Within DFT (PBEsol), ZnPd3CuHf (R3m, No. 160) is found to have a calculated E_gap of 0.0 eV.

Within HSE06 hybrid DFT, GaInAsSb (P4mm, No. 99) (+0.75% biaxial strain in the (001) plane) is found to have a calculated E_gap of 0.0 eV.

Within optB86b-vdW, In5As4Sb (R3m, No. 160) is found to have a calculated E_gap of 0.0 eV.

PtSiS (Pca2_1, No. 29) was studied in r2SCAN0, where its calculated E_gap equals 2.7 eV.

Mg2CdZnO4 (R3m) was studied in r2SCAN-L, where its calculated E_gap equals 1.7 eV.

Within r2SCAN+D3(BJ)-ATM+SOC, TaNb3Au2 (Amm2) (on the lattice of TaMo3Au2) is found to have a calculated E_gap of 0.0 eV.

ScSF (P4/nmm, No. 129) was studied in HSE06 hybrid DFT, where its calculated E_gap equals 1.6 eV.

Y2SbSe (R-3m, No. 166) (on the lattice of Sc2SbSe) was studied in DFT (PBEsol), where its calculated E_gap equals 0.0 eV.

CuPdLa2Ge2 (P-6m2, No. 187) was studied in HSE06 hybrid DFT, where its calculated E_gap equals 0.0 eV.

Within HSE06 hybrid DFT, Zn3Be2Se4Te (R3m, No. 160) (-1% biaxial strain in the (11-20) plane) is found to have a calculated E_gap of 2.5 eV.

Within DFT-LDA, ScCdCuS3 (Cm, No. 8) (on the lattice of CuCdGaS3) is found to have a calculated E_gap of 1.3 eV.

Pb2Si3C4Ge (I-4m2, No. 119) was studied in HSE06 hybrid DFT, where its calculated E_gap equals 0.0 eV.

Within HSE06 hybrid DFT, Ru3Ta (Pm-3m, No. 221) is found to have a calculated E_gap of 0.0 eV.

Within HSE06 hybrid DFT, GaBNSb (P3m1) (+1.2% biaxial strain in the (0001) plane) is found to have a calculated E_gap of 0.0 eV.

AuK2Cs2Cl3 (P4/mmm, No. 123) was studied in DFT-LDA, where its calculated E_gap equals 3.0 eV.

Within HSE06 hybrid DFT, Al3Ga2P5 (Imm2, No. 44) is found to have a calculated E_gap of 2.3 eV.

MgSnSe2 (P6_3mc, No. 186) (+1.6% uniaxial strain along [1-100]) was studied in rSCAN, where its calculated E_gap equals 1.2 eV.

Within DFT-LDA, InLa2Si2 (Immm, No. 71) is found to have a calculated E_gap of 0.0 eV.

BiFr4AsP4 (Fmm2, No. 42) was studied in MN15-L, where its calculated E_gap equals 0.4 eV.

AuPdPtLa (Pmmm, No. 47) was studied in HSE06 hybrid DFT, where its calculated E_gap equals 0.0 eV.

Within DFT-LDA, Mg2BrI3 (Pm) (+3% uniaxial strain along [010], other dimensions held) is found to have a calculated E_gap of 3.3 eV.

Within vdW-DF3-opt2, MgRbCsSe2 (I-4m2, No. 119) is found to have a calculated E_gap of 1.1 eV.

In3Cd3P3Se2S (Cm, No. 8) was studied in r2SCAN meta-GGA, where its calculated E_gap equals 1.0 eV.

Within HSE06 hybrid DFT, VTaZr2N4 (P3m1, No. 156) is found to have a calculated E_gap of 0.0 eV.